First-principles data

formula & symmetry & case & functional & result \\
\hline
(101) monoclinic BaFe$_{2}$S$_{3}$ surface & Pm & top layer S, then Fe & DFT-r2SCAN & avg. surface energy γ$_{s}$ 0.49 J m⁻²; energy of occupied surface states above the valence band maximum 0.57 eV; directionally averaged mean tensile surface stress f -0.6 N/m \\
(01$\bar{1}$2) rhombohedral Ca$_{2}$RhZn$_{3}$ surface & R$\bar{3}$m & top layer 2 Zn, then Ca and, on the other side, top layer Ca, then RhZn & DFT-r2SCAN & avg. surface energy γ$_{s}$ 0.97 J m⁻²; directionally averaged mean tensile surface stress f 1.2 N/m \\
(110) tetragonal MnPd$_{4}$ surface & I4/m & top layer Pd, then Mn and, on the other side, top layer Pd, then Pd, Pd and Mn & DFT-r2SCAN & avg. surface energy γ$_{s}$ 1.83 J m⁻²; directionally averaged mean tensile surface stress f 1.7 N/m \\
(10$\bar{1}$0) trigonal NaTb(SO$_{4}$)$_{2}$·H$_{2}$O surface & P3$_{1}$21 & top layer O, then 3 O and, on the other side, top layer O, then O and O & DFT-r2SCAN & avg. surface energy γ$_{s}$ 0.39 J m⁻²; energy of occupied surface states above the valence band maximum 0.41 eV; depth of empty surface states below the conduction band minimum 0.39 eV; directionally averaged mean tensile surface stress f 0.5 N/m \\
(210) cubic Mg$_{3}$ZnO$_{4}$ surface & P$\bar{4}$3m & top layer half a layer of Mg, then half a layer of O, Mg (out of MgZn) and 2 O and, on the other side, top layer Zn (out of MgZn), then half a layer of O, half a layer of Mg and 2 O & DFT-r2SCAN & avg. surface energy γ$_{s}$ 1.94 J m⁻²; energy of occupied surface states above the valence band maximum 0.83 eV; depth of empty surface states below the conduction band minimum 0.17 eV; directionally averaged mean tensile surface stress f 0.0 N/m \\
(0001) hexagonal ThRhSn surface & P$\bar{6}$2m & top layer Th$_{3}$Rh, then Rh$_{2}$Sn$_{3}$ and, on the other side, top layer Rh$_{2}$Sn$_{3}$, then Th$_{3}$Rh & DFT-r2SCAN & avg. surface energy γ$_{s}$ 1.68 J m⁻²; directionally averaged mean tensile surface stress f 2.3 N/m \\
(001) tetragonal NiSi$_{3}$P$_{4}$ surface & I$\bar{4}$2m & top layer half a layer of NiSi, then 2 P & DFT-r2SCAN & avg. surface energy γ$_{s}$ 1.08 J m⁻²; depth of empty surface states below the conduction band minimum 0.32 eV; directionally averaged mean tensile surface stress f 1.8 N/m \\
(001) monoclinic Sr$_{2}$InOsO$_{6}$ surface & P2$_{1}$/c & top layer O, then 2 Sr and, on the other side, top layer 2 O, then InOs & DFT-r2SCAN & avg. surface energy γ$_{s}$ 1.33 J m⁻²; energy of occupied surface states above the valence band maximum 0.27 eV; directionally averaged mean tensile surface stress f 1.5 N/m \\